First-principles data

* adsorbate-free α-Al2O3(1-102), ordered monolayer of the sulfonic acid C10H5F17O3S (R-SO3H → RSO3* + H*, R = 1H,1H,2H,2H-perfluorodecyl, H* on a surface anion), 3.08 molecules/nm², 3 per cell: optB88-vdW on rev-vdW-DF2 geometries (remark: this kind of calculation missed its lab check; such changes were mostly too negative) coating-induced vacuum level shift without band bending 0.61 eV